Computed values

hybrid DFT (HSE06) run on Hf₃N₈TiZr₄ [#166], point defect O(N) (next to 3 Hf and 3 Zr), 1 of 16 replaced finished: density of states within about 0.4 eV of the Fermi level = 0.288 states/eV per atom
N12 run on Co₄NiSi₅ [#83], point defect Pt(Ni), 1 of 4 replaced (remark: doubtful: the cells may differ in a second way, such as a distortion that only some of them made, so their differences needn't come from the stated change) finished: density of states within about 0.4 eV of the Fermi level = 0.649 states/eV per atom, spin polarisation near the Fermi level = -4.52 %, net spin moment of the cell = 1.404 μB, largest spin moment on one atom = 0.130 μB
DFT-PBEsol run on Ca₂Ge₃Pd₄Zn [#115] finished: density of states within about 0.4 eV of the Fermi level = 0.525 states/eV per atom
r2SCAN+rVV10 run on Hf₃Pd₃Zn₂ [#193], point defect In(Zn), 1 of 8 replaced (remark: doubtful: the average over energy may be far from the value at the Fermi level itself, and can even change the other way) finished: density of states within about 0.4 eV of the Fermi level = 0.571 states/eV per atom
DFT (r2SCAN) run on InPd₃Ti₂ [#164], point defect Au(Pd) (next to 1 In, 6 Pd and 7 Ti), 1 of 18 replaced finished: density of states within about 0.4 eV of the Fermi level = 0.838 states/eV per atom
hybrid DFT (HSE06) run on BiMg₁₅ [#187] finished: density of states within about 0.4 eV of the Fermi level = 0.363 states/eV per atom
DFT-PBEsol run on La2Ir4NiGe3 [P-4m2], Pt substituting for Ir (site 2 of 3), 1 in 12 finished: density of states within about 0.4 eV of the Fermi level = 0.658 states/eV per atom
HSE03 run on RhSn4 [I41/acd] (remark: doubtful) finished: density of states within about 0.4 eV of the Fermi level = 0.325 states/eV per atom
hybrid DFT (HSE06) run on CsCl-type RuTi, point defect Nb(Ru), 12.5% Nb-doped finished: density of states within about 0.4 eV of the Fermi level = 0.495 states/eV per atom
DFT (r2SCAN) run on IrSiTi [#157], point defect Ti(Ir)⁰, 27 atoms/cell (remark: doubtful: the average over energy may be far from the value at the Fermi level itself, and can even change the other way) finished: density of states within about 0.4 eV of the Fermi level = 0.548 states/eV per atom
DFT-PBEsol run on Al₂MnPd [#123] finished: density of states within about 0.4 eV of the Fermi level = 0.490 states/eV per atom, spin polarisation near the Fermi level = -38.48 %, largest spin moment on one atom = 2.029 μB
BEEF-vdW run on Al₆FeZn₂ [#189], point defect V(Zn)⁰, 27 atoms/cell finished: density of states within about 0.4 eV of the Fermi level = 0.525 states/eV per atom
DFT-PBEsol run on GaRhU [#189] finished: density of states within about 0.4 eV of the Fermi level = 1.677 states/eV per atom, spin polarisation near the Fermi level = 52.97 %, largest spin moment on one atom = 1.511 μB
r2SCAN+D4 run on Cu5Si [P-62m], neutral Si vacancy, 36-atom cell finished: density of states within about 0.4 eV of the Fermi level = 0.288 states/eV per atom
SG4 run on Au₆HfMg₅ [#12] finished: density of states within about 0.4 eV of the Fermi level = 0.368 states/eV per atom
DFT (LDA) run on Ba₂Ge₄Rh₅ [#69] finished: density of states within about 0.4 eV of the Fermi level = 0.427 states/eV per atom